Computed values

Ba4NaSb3O12 [Im-3m, #229], antimony-site tungsten (W_Sb) by r²SCAN with HSE06 band edges (remark: further charges may be stable) -> zero phonon line (hole capture at charge 0) 3.00 eV, relaxation energy (hole capture at charge 0) 1.03 eV, mean phonon energy (hole capture at charge 0) 75 meV, lower bound on the Huang Rhys factor (hole capture at charge 0) 13.6, classical barrier to nonradiative capture (hole capture at charge 0) 0.95 eV, emission peak if radiative (hole capture at charge 0) 1.98 eV
NaCl-type strontium oxide, strontium-site sodium (Na_Sr) by r²SCAN with HSE06 band edges (remark: further charges may be stable) -> transition level above valence band (0/-1) 0.82 eV, transition level below conduction band (0/-1) 3.97 eV
Ba2PtZn3 [Fmmm], (010) surface, ending in BaZn2 over BaPtZn and, on the other side, ending in BaPtZn over BaZn2 by DFT (r2SCAN) -> mean surface energy 0.69 J/m², mean tensile surface stress averaged over directions 0.2 N/m
Ca5Pt3 [I4/mcm], (110) surface, ending in half a plane of Ca2Pt2 over 2 Ca by DFT (r2SCAN) -> surface energy 0.87 J/m2